Calculated properties

When an O atom (bonded to 1 In and 2 Zn; 1.66 Å from the defect) at an O vacancy (charge +2; the missing O was bonded to 1 In, 1 Ga and 1 Zn; nearest metals In at 1.7 Å, Zn at 2.1 Å, Zn at 3.0 Å, Ga at 3.1 Å and Ga at 3.4 Å) in amorphous-phase InGaZnO4 is calculated with LAK on r2SCAN geometries (remark: such values missed their lab check; a learned potential made the glass; includes a lasting rearrangement of the glass), the C_Q(¹⁷O) is -5.41 MHz.